Calculated properties

r2SCAN+rVV10//rev-vdW-DF2 predicts that the reaction N(CH3)3* → CH3N(CH2)CH3* + H* on Mo(110) (remark: the same calculation in rev-vdW-DF2 missed its lab check) has an activation barrier from the adsorbed reactant of 0.62 eV and an energy of the transition state relative to the gas-phase reactant of -0.73 eV.
rev-vdW-DF2 gives the reaction BNB* → BN* + B* on Ir(211) (remark: this method missed its lab check) an activation barrier from the adsorbed reactant of 1.23 eV.
optB88-vdW//rev-vdW-DF2 predicts that the reaction RuO(PhEt)* → RuO* + PhEt* on Ru(10-11) (PhEt: ethylbenzene) (remark: the same calculation in rev-vdW-DF2 missed its lab check) has an activation barrier from the adsorbed reactant of 0.14 eV.
r2SCAN+rVV10//rev-vdW-DF2 predicts that the dissociation of adsorbed Ta(NH2)(HF)F to adsorbed Ta(NH2)F and HF on N-terminated ε-TaN(10-11) (remark: the same calculation in rev-vdW-DF2 missed its lab check; freeing the products takes more than this barrier; a reactant or product has no intact minimum) has an activation barrier from the adsorbed reactant of 0.10 eV.
RPBE//rev-vdW-DF2 predicts that CHNH(a) → CNH(a) + H(a) on HfN(100)-Hf/N (remark: the program warned about an electronic state) has an activation barrier from the adsorbed reactant of 1.25 eV.
RPBE//rev-vdW-DF2 predicts that the reaction MoH2Cp2* → MoH2(cyclo[CCHCHCHCH])(Cp)* + H* on Si-terminated tetragonal MoSi2(112) (remark: the surface itself rearranges; the barrier may be too low, as DFT didn't follow the whole path; a much lower path may exist) has an activation barrier from the adsorbed reactant of 1.61 eV and an energy of the transition state relative to the gas-phase reactant of 1.51 eV.
RPBE//rev-vdW-DF2 gives the reaction CH3* → CH2* + H* on Al/Co-terminated CoAl(110) an activation barrier from the adsorbed reactant of 0.44 eV.
RPBE//rev-vdW-DF2 gives SiHCl* dissociation to SiCl* + H* on Si-terminated IrSi(011) (cell axes ordered b < a < c) (remark: the saddle has no imaginary mode on a rigid slab) an activation barrier from the adsorbed reactant of 0.29 eV.
rev-vdW-DF2 gives SiCl3OH(ads) → SiCl3(ads) + OH(ads) on Mo3Si(110) with Si termination (remark: this method missed its lab check; the barrier may be too low, as DFT didn't follow the whole path; DFT didn't follow the whole path) an activation barrier from the adsorbed reactant of 0.27 eV and an energy of the transition state relative to the gas-phase reactant of -0.31 eV.
RPBE//rev-vdW-DF2 gives the reaction cyclo[CH(SiH2)CHCHCHCH]* → (Cp)* + SiH2* on Si-terminated NiSi2(111) an activation barrier from the adsorbed reactant of 1.11 eV.
rev-vdW-DF2 gives the reaction SiICH3* → CH3* + SiI* on Si-terminated PtSi(011) (axes b < a < c) (remark: this method missed its lab check) an activation barrier from the adsorbed reactant of 1.15 eV.
rev-vdW-DF2 predicts that the reaction Ir(acac)3* → Ir(CH3C(O)CHC(CH2)O)(acac)2* + H* on Al/Ir-terminated IrAl(110) (acac: acetylacetonate) (remark: this method missed its lab check) has an activation barrier from the adsorbed reactant of 0.52 eV and an energy of the transition state relative to the gas-phase reactant of -0.75 eV.
optB88-vdW//rev-vdW-DF2 gives the reaction TiCpCl* → TiCl* + (Cp)* on Si-terminated C49-TiSi2(021) (axes a < c < b) (remark: the same calculation in rev-vdW-DF2 missed its lab check; the surface itself rearranges; the barrier may be far too high, as the path may not begin at the reactant's lowest pose; DFT didn't follow the whole path) an activation barrier from the adsorbed reactant of 1.45 eV.
r2SCAN+rVV10//rev-vdW-DF2 predicts that *CHCHCHO → *CCHCHO + *H over Cu(111) (remark: the same calculation in rev-vdW-DF2 missed its lab check) has an activation barrier from the adsorbed reactant of 0.99 eV.
optB88-vdW//rev-vdW-DF2 predicts that the reaction Mo(HN(CH3)2)(N(CH3)2)N* → Mo(N(CH3)2)N* + HN(CH3)2* on Mo/N-terminated β-Mo2N(001) (remark: the same calculation in rev-vdW-DF2 missed its lab check) has an activation barrier from the adsorbed reactant of 1.05 eV.
RPBE//rev-vdW-DF2 predicts that the reaction AlFI2* → AlFI* + I* on Al-terminated Al3Ta(110) has an activation barrier from the adsorbed reactant of 0.49 eV and an energy of the transition state relative to the gas-phase reactant of -1.24 eV.
optB88-vdW//rev-vdW-DF2 predicts that CH3N(CH3)CH2CN(CH3)CH3(a) → CH3N(CH3)CH2C(a) + N(CH3)2(a), NiAl(110), Al/Ni termination (remark: the same calculation in rev-vdW-DF2 missed its lab check) has an activation barrier from the adsorbed reactant of 0.62 eV.
optB88-vdW//rev-vdW-DF2 predicts that *RhCl2 → *RhCl + *Cl over Rh(111) (remark: the same calculation in rev-vdW-DF2 missed its lab check) has an activation barrier from the adsorbed reactant of 0.31 eV.
optB88-vdW//rev-vdW-DF2 predicts that the reaction CoH(PF3)2* → Co(PF3)2* + H* on Si-terminated CoSi2(111) (remark: the same calculation in rev-vdW-DF2 missed its lab check) has an activation barrier from the adsorbed reactant of 0.09 eV.
r2SCAN+rVV10//rev-vdW-DF2 gives SiClF3* -> SiF3* + Cl* on RhSi(011) with the MnP structure, Si-terminated, in the b < a < c setting (remark: the same calculation in rev-vdW-DF2 missed its lab check) an activation barrier from the adsorbed reactant of 0.71 eV and an energy of the transition state relative to the gas-phase reactant of 0.34 eV.
RPBE//rev-vdW-DF2 predicts that the reaction Al(CH3CH(CH2)CH3)2* → Al(CH3CH(CH2)CH3)* + CH3CH(CH2)CH3* on Al-terminated θ-CuAl2(001) has an activation barrier from the adsorbed reactant of 0.18 eV.
RPBE//rev-vdW-DF2 gives SiH2F2(a) → SiH2F(a) + F(a) on CoSi(100)-Co/Si (remark: it probably has a faster way to split) an activation barrier from the adsorbed reactant of 0.64 eV and an energy of the transition state relative to the gas-phase reactant of -0.02 eV.
RPBE//rev-vdW-DF2 gives Ti(NH3)I(a) → Ti(NH3)(a) + I(a) on TiN(100)-N/Ti (remark: the top lies below the separated reactants or products) an activation barrier from the adsorbed reactant of 0.50 eV.
r2SCAN+rVV10//rev-vdW-DF2 predicts that SiClOH(ads) → OH(ads) + SiCl(ads) on Mo5Si3(110) with Si termination (remark: the same calculation in rev-vdW-DF2 missed its lab check) has an activation barrier from the adsorbed reactant of 0.97 eV.
optB88-vdW//rev-vdW-DF2 gives the dissociation step SiH(a) → H(a) + Si(a) on Ni2Si(100) (δ phase, Ni termination, b < a < c) (remark: the same calculation in rev-vdW-DF2 missed its lab check) an activation barrier from the adsorbed reactant of 0.29 eV.
RPBE//rev-vdW-DF2 predicts that the CH3CH2CH2CH* ⟶ CH3CH2CH2C* + H* dissociation on the mixed Ru/Si-terminated (110) facet of RuSi (CsCl type) has an activation barrier from the adsorbed reactant of 0.24 eV.
optB88-vdW//rev-vdW-DF2 gives the reaction CH3CH(CH2)CH3* → CH3C(CH2)CH3* + H* on Al-terminated Al3Ti(110) (remark: the same calculation in rev-vdW-DF2 missed its lab check) an activation barrier from the adsorbed reactant of 0.99 eV.
optB88-vdW//rev-vdW-DF2 gives CHOH(a) → COH(a) + H(a) on NiSi(111)-Ni/Si (remark: the same calculation in rev-vdW-DF2 missed its lab check) an activation barrier from the adsorbed reactant of 1.00 eV.
r2SCAN+rVV10//rev-vdW-DF2 predicts that surface decomposition of RuO4* to RuO3* + O* on the Al termination of RuAl(100) (remark: the same calculation in rev-vdW-DF2 missed its lab check; the surface itself rearranges; the barrier may be too low, as DFT didn't follow the whole path) has an activation barrier from the adsorbed reactant of 0.77 eV.
RPBE//rev-vdW-DF2 gives the reaction Al(acac)(CH3)2* → Al(acac)(CH3)* + CH3* on Al/Sc-terminated Al3Sc(111) (acac: acetylacetonate) (remark: the reactant is unbound in this method, so this means little) an activation barrier from the adsorbed reactant of 0.76 eV.